DFT results

At the r2SCAN+rVV10 shifted to the HSE06 gap level, C32H28Ag2F2N2O4 in P-1 shows a threshold energy for direct absorption of 1 per micrometer of 4.25 eV, a calculated E_onset − E_g of 0.62 eV, a threshold energy for direct absorption of 10 per micrometer of 4.62 eV, a direct-transition absorption coefficient α(589 nm) of 0.00 per μm and an ideal PCE at 0.5 μm absorber thickness (direct transitions only) of 0.1 %.
At the r2SCAN shifted to the HSE06 gap+SOC level, RbTlCu2Br4 in I222 shows a threshold energy for direct absorption of 1 per micrometer of 3.69 eV, a calculated E_onset − E_g of 0.31 eV, a threshold energy for direct absorption of 10 per micrometer of 3.94 eV, a direct-transition absorption coefficient α(589 nm) of 0.00 per μm and an ideal PCE at 0.5 μm absorber thickness (direct transitions only) of 0.9 %.
At the r2SCAN shifted to the HSE06 gap level, Ba4Nb2O9 in P63/m shows a threshold energy for direct absorption of 1 per micrometer of 5.26 eV, a calculated E_onset − E_g of 0.10 eV, a threshold energy for direct absorption of 10 per micrometer of 5.78 eV, a direct-transition absorption coefficient α(589 nm) of 0.00 per μm and an ideal PCE at 0.5 μm absorber thickness (direct transitions only) of 0.0 %.
According to r2SCAN shifted to the HSE06 gap+SOC, rhombohedral BiTl₂RbBr₆ in R3 has a threshold energy for direct absorption of 1 per micrometer of 2.99 eV, a calculated E_onset − E_g of 0.00 eV, a threshold energy for direct absorption of 10 per micrometer of 3.19 eV, a direct-transition absorption coefficient α(589 nm) of 0.00 per μm and an ideal PCE at 0.5 μm absorber thickness (direct transitions only) of 4.7 %.
According to r2SCAN shifted to the HSE06 gap, monoclinic CeBaGeO₅ in C2/c has a threshold energy for direct absorption of 1 per micrometer of 4.49 eV, a calculated E_onset − E_g of 0.29 eV, a threshold energy for direct absorption of 10 per micrometer of 4.73 eV, a direct-transition absorption coefficient α(589 nm) of 0.00 per μm and an ideal PCE at 0.5 μm absorber thickness (direct transitions only) of 0.0 %.
At the r2SCAN shifted to the HSE06 gap level, rhombohedral WTaAgO₆ in R3 shows a threshold energy for direct absorption of 1 per micrometer of 3.24 eV, a calculated E_onset − E_g of 0.07 eV, a threshold energy for direct absorption of 10 per micrometer of 3.63 eV, a direct-transition absorption coefficient α(589 nm) of 0.00 per μm and an ideal PCE at 0.5 μm absorber thickness (direct transitions only) of 2.4 %.
According to r2SCAN shifted to the HSE06 gap, Eu(SO4)(OH) in P21/c has a threshold energy for direct absorption of 1 per micrometer of 3.07 eV, a calculated E_onset − E_g of 0.09 eV, a threshold energy for direct absorption of 10 per micrometer of 3.09 eV, a direct-transition absorption coefficient α(589 nm) of 0.00 per μm and an ideal PCE at 0.5 μm absorber thickness (direct transitions only) of 3.6 %.
At the r2SCAN+rVV10 shifted to the HSE06 gap level, triclinic C₁₅H₁₁N₃O₆ in P-1 shows a threshold energy for direct absorption of 1 per micrometer of 3.75 eV, a calculated E_onset − E_g of 0.03 eV, a threshold energy for direct absorption of 10 per micrometer of 4.44 eV, a direct-transition absorption coefficient α(589 nm) of 0.00 per μm and an ideal PCE at 0.5 μm absorber thickness (direct transitions only) of 0.3 %.
According to r2SCAN+rVV10 shifted to the HSE06 gap, monoclinic CrCsP₂SeS₆ in C2 has a threshold energy for direct absorption of 1 per micrometer of 3.16 eV, a calculated E_onset − E_g of 0.10 eV, a threshold energy for direct absorption of 10 per micrometer of 3.68 eV, a direct-transition absorption coefficient α(589 nm) of 0.00 per μm and an ideal PCE at 0.5 μm absorber thickness (direct transitions only) of 2.9 %.
At the r2SCAN shifted to the HSE06 gap level, triclinic SrC₂O₄·H₂O in P-1 shows a threshold energy for direct absorption of 1 per micrometer of 5.47 eV, a calculated E_onset − E_g of 0.13 eV, a threshold energy for direct absorption of 10 per micrometer of 6.59 eV, a direct-transition absorption coefficient α(589 nm) of 0.00 per μm and an ideal PCE at 0.5 μm absorber thickness (direct transitions only) of 0.0 %.
At the r2SCAN+rVV10 shifted to the HSE06 gap level, LaAg3Cl6 in R-3 shows a threshold energy for direct absorption of 1 per micrometer of 4.83 eV, a calculated E_onset − E_g of 0.29 eV, a threshold energy for direct absorption of 10 per micrometer of 5.03 eV, a direct-transition absorption coefficient α(589 nm) of 0.00 per μm and an ideal PCE at 0.5 μm absorber thickness (direct transitions only) of 0.0 %.
At the r2SCAN shifted to the HSE06 gap level, monoclinic GaBiGeO₅ in C2/c shows a threshold energy for direct absorption of 1 per micrometer of 4.25 eV, a calculated E_onset − E_g of 0.43 eV, a threshold energy for direct absorption of 10 per micrometer of 4.58 eV, a direct-transition absorption coefficient α(589 nm) of 0.00 per μm and an ideal PCE at 0.5 μm absorber thickness (direct transitions only) of 0.0 %.
According to r2SCAN shifted to the HSE06 gap, Y2O2(CN2) in P-3m1 has a threshold energy for direct absorption of 1 per micrometer of 5.95 eV, a calculated E_onset − E_g of 0.74 eV, a threshold energy for direct absorption of 10 per micrometer of 6.27 eV, a direct-transition absorption coefficient α(589 nm) of 0.00 per μm and an ideal PCE at 0.5 μm absorber thickness (direct transitions only) of 0.0 %.
According to r2SCAN shifted to the HSE06 gap, tetragonal Y₂SrF₈ in P4/mmm has a threshold energy for direct absorption of 1 per micrometer of 9.63 eV, a calculated E_onset − E_g of 0.65 eV, a threshold energy for direct absorption of 10 per micrometer of 10.25 eV, a direct-transition absorption coefficient α(589 nm) of 0.00 per μm and an ideal PCE at 0.5 μm absorber thickness (direct transitions only) of 0.0 %.
According to r2SCAN shifted to the HSE06 gap, trigonal PGO (Pb₅Ge₃O₁₁) in P3 has a threshold energy for direct absorption of 1 per micrometer of 3.59 eV, a calculated E_onset − E_g of 0.06 eV, a threshold energy for direct absorption of 10 per micrometer of 4.60 eV, a direct-transition absorption coefficient α(589 nm) of 0.00 per μm and an ideal PCE at 0.5 μm absorber thickness (direct transitions only) of 0.7 %.
At the r2SCAN+rVV10 shifted to the HSE06 gap level, tetragonal ordered K₂Se₀.₈S₀.₂ in I4/m shows a threshold energy for direct absorption of 1 per micrometer of 3.27 eV, a calculated E_onset − E_g of 0.16 eV, a threshold energy for direct absorption of 10 per micrometer of 3.84 eV, a direct-transition absorption coefficient α(589 nm) of 0.00 per μm and an ideal PCE at 0.5 μm absorber thickness (direct transitions only) of 2.4 %.
According to r2SCAN+rVV10 shifted to the HSE06 gap, monoclinic CrRbP₂SeS₆ in C2 has a threshold energy for direct absorption of 1 per micrometer of 3.15 eV, a calculated E_onset − E_g of 0.08 eV, a threshold energy for direct absorption of 10 per micrometer of 3.51 eV, a direct-transition absorption coefficient α(589 nm) of 0.00 per μm and an ideal PCE at 0.5 μm absorber thickness (direct transitions only) of 3.1 %.
At the r2SCAN+rVV10 shifted to the HSE06 gap level, orthorhombic C₄H₆N₂O₃ in P2₁2₁2₁ shows a threshold energy for direct absorption of 1 per micrometer of 4.99 eV, a calculated E_onset − E_g of 0.05 eV, a threshold energy for direct absorption of 10 per micrometer of 5.38 eV, a direct-transition absorption coefficient α(589 nm) of 0.00 per μm and an ideal PCE at 0.5 μm absorber thickness (direct transitions only) of 0.0 %.
At the r2SCAN shifted to the HSE06 gap level, orthorhombic PdSrRaF₆ in Aea2 shows a threshold energy for direct absorption of 1 per micrometer of 4.39 eV, a calculated E_onset − E_g of 0.36 eV, a threshold energy for direct absorption of 10 per micrometer of 6.73 eV, a direct-transition absorption coefficient α(589 nm) of 0.00 per μm and an ideal PCE at 0.5 μm absorber thickness (direct transitions only) of 0.0 %.
According to r2SCAN shifted to the HSE06 gap, KInTi2O6 in C2/c has a threshold energy for direct absorption of 1 per micrometer of 5.49 eV, a calculated E_onset − E_g of 0.05 eV, a threshold energy for direct absorption of 10 per micrometer of 5.73 eV, a direct-transition absorption coefficient α(589 nm) of 0.00 per μm and an ideal PCE at 0.5 μm absorber thickness (direct transitions only) of 0.0 %.
At the r2SCAN shifted to the HSE06 gap level, monoclinic barium metagermanate (BaGeO₃) in C2/c shows a threshold energy for direct absorption of 1 per micrometer of 5.63 eV, a calculated E_onset − E_g of 0.48 eV, a threshold energy for direct absorption of 10 per micrometer of 6.40 eV, a direct-transition absorption coefficient α(589 nm) of 0.00 per μm and an ideal PCE at 0.5 μm absorber thickness (direct transitions only) of 0.0 %.
According to r2SCAN shifted to the HSE06 gap, orthorhombic ordered GaAl₂O₅ in Pnnm has a threshold energy for direct absorption of 1 per micrometer of 5.91 eV, a calculated E_onset − E_g of 0.24 eV, a threshold energy for direct absorption of 10 per micrometer of 6.28 eV, a direct-transition absorption coefficient α(589 nm) of 0.00 per μm and an ideal PCE at 0.5 μm absorber thickness (direct transitions only) of 0.0 %.
According to r2SCAN shifted to the HSE06 gap, tetragonal RhZnLiF₆ in P4₂nm has a threshold energy for direct absorption of 1 per micrometer of 4.54 eV, a calculated E_onset − E_g of 0.22 eV, a threshold energy for direct absorption of 10 per micrometer of 4.81 eV, a direct-transition absorption coefficient α(589 nm) of 0.00 per μm and an ideal PCE at 0.5 μm absorber thickness (direct transitions only) of 0.0 %.
At the r2SCAN+rVV10 shifted to the HSE06 gap level, tetragonal HfRb₂Br₂F₄ in I4/mmm shows a threshold energy for direct absorption of 1 per micrometer of 6.73 eV, a calculated E_onset − E_g of 0.00 eV, a threshold energy for direct absorption of 10 per micrometer of 6.75 eV, a direct-transition absorption coefficient α(589 nm) of 0.00 per μm and an ideal PCE at 0.5 μm absorber thickness (direct transitions only) of 0.0 %.